Q: What does DFT-r2SCAN give for Al5SbP3As [P1] (remark: doubtful: it includes the strain energy of another functional's geometry)?
A: The ΔHf is -0.59 eV per atom.

Task: estimate the PET-OMat-S (machine-learned potential) result for Li4Mg3Bi [Im-3m].
Answer: ΔHf -0.19 eV per atom

Q: What does DFT (LDA) give for Co6Ni2Si3Ge [Pm] (remark: doubtful: it includes the strain energy of another functional's geometry)?
A: The ΔHf is -0.40 eV per atom.

Q: What does DFT-r2SCAN give for Ga2PN [C2/m]?
A: The ΔHf is -0.25 eV per atom.

Q: What does r2SCAN+D3(BJ) give for a 2D sheet of 1T-HfS2 (1L nanosheet)?
A: The ΔHf is -1.82 eV per atom.

Q: What does revPBE give for Ti3InO6 [R3] (remark: doubtful: it includes the strain energy of another functional's geometry)?
A: The ΔHf is -2.34 eV per atom.

Task: estimate the MACE-MPA-0 (machine-learned potential) result for Ga4PSb3 [Cm].
Answer: ΔHf -0.19 eV per atom

Task: estimate the DFT (LDA) result for Ti5Nb2C3N4 [R3m] (remark: doubtful: it includes the strain energy of another functional's geometry).
Answer: ΔHf -1.62 eV per atom

Task: estimate the DFT-PBE result for Bi4S5Te [C2/m] (remark: doubtful: it includes the strain energy of another functional's geometry).
Answer: ΔHf -0.27 eV per atom

Task: estimate the DFT-r2SCAN result for GeSb2Se2Te2 [R3m] (remark: doubtful: it includes the strain energy of another functional's geometry).
Answer: ΔHf -0.12 eV per atom

Q: What does PET-MAD-S 1.6 (machine-learned potential) give for Au3PS3 [R3c]?
A: The ΔHf is -0.09 eV per atom.

Task: estimate the DFT (LDA) result for MoSiC2 [P6_3mc].
Answer: ΔHf 0.29 eV per atom

Q: What does r2SCAN+D3(BJ)-ATM give for ZrTa3C4 [Pm-3m]?
A: The ΔHf is -0.84 eV per atom.

Q: What does rSCAN give for r-BN (remark: doubtful: it includes the strain energy of another functional's geometry)?
A: The ΔHf is -1.39 eV per atom.
As measured, it has a formation enthalpy of -247.6 kJ/mol (r-BN (rhombohedral), 298 K, derived from measured w-BN to r-BN transformation enthalpy, transformation enthalpy calorimetry).

Task: estimate the DFT-PBEsol result for wolframite-type ScNbO4.
Answer: ΔHf -3.20 eV per atom

Task: estimate the DFT (LDA) result for Mn4Co3IrSi4 [Pm].
Answer: ΔHf -0.42 eV per atom

Task: estimate the PET-MAD-S 1.6 (machine-learned potential) result for NaAgCl2 [Pmmn].
Answer: ΔHf -1.38 eV per atom

Q: What does PET-OMat-S (machine-learned potential) give for Ag2As2S3Te2Se [Cm]?
A: The ΔHf is 0.03 eV per atom.

Task: estimate the DFT-PBE result for HfZrSi2O8 [I-4m2].
Answer: ΔHf -3.18 eV per atom

Task: estimate the DFT-PBEsol result for Sc5N4P [I4/m] (remark: doubtful: it includes the strain energy of another functional's geometry).
Answer: ΔHf -1.77 eV per atom

Task: estimate the DFT-PBEsol result for Si3GeC2 [Cc].
Answer: ΔHf 0.10 eV per atom

Task: estimate the r2SCAN+rVV10 result for PdTeSe [P213] (remark: doubtful: it includes the strain energy of another functional's geometry).
Answer: ΔHf -0.31 eV per atom

Q: What does DFT-r2SCAN give for HfVTi2Si8 [Cm]?
A: The ΔHf is -0.46 eV per atom.

Task: estimate the DFT-PBE result for Ta3Ge2Si4 [C2].
Answer: ΔHf -0.37 eV per atom